DFT results

Zr2Mn6B (Fm-3m)
functional: DFT-r2SCAN
net spin moment: 1.7 μ_B/atom